First-principles data

We ran r2SCAN meta-GGA on Ru on In's site in zinc-blende InP (F-43m) (charge +1) and found that its isotropic on-site force constant of Ru is 17.2 eV/Å². When 1/6[112̄](111) slip in Ge (Fd3̄m) (cut through the narrowly spaced double layer, i.e. the glide set) is calculated with PBEsol on r²SCAN geometries (remark: not checked against measurements), the unstable SFE with out-of-plane relaxation only is 1478 mJ/m² and the generalised stacking fault energy at complete slip, with relaxation restricted to the normal direction is 70.5 mJ/m². We ran r²SCAN molecular dynamics on one impact of a neutral 25 eV He atom on bare (100) face of W (target at 0 K, bombarded at normal incidence, line of incidence 1.19 Å from W in the surface plane and 1.11 Å from W 1.5 Å beneath it, depth zero at the highest host atom, negative on the vacuum side) (remark: one trajectory, not a mean) and found that its instantaneous projectile kinetic energy (t = 0.4 fs) is 24.96 eV, its instantaneous projectile kinetic energy (t = 2.2 fs) is 24.86 eV, its instantaneous projectile kinetic energy (t = 4.1 fs) is 24.61 eV, its instantaneous projectile kinetic energy (t = 6 fs) is 23.89 eV, its instantaneous projectile kinetic energy (t = 8 fs) is 20.25 eV and its instantaneous projectile kinetic energy (t = 10.2 fs) is 18.08 eV. When a Zn atom occupying a Si lattice site (Zn_Si) in 4H-SiC (P6₃mc) (polytype: 4H, site: Si (hexagonal), charge: -2 e) is calculated with HSE06 hybrid DFT (remark: from a small supercell, whose images affect the defect strongly), the Zn–C interatomic distance (3 closest C neighbours) is 2.02 Å, the Zn–C stretching force constant for the 3 nearest C neighbors is 7.1 eV/Å², the distance between Zn and its 4th closest C neighbour is 2.04 Å and the spring constant along the line from zinc to the 4th closest carbon atom is 6.3 eV/Å².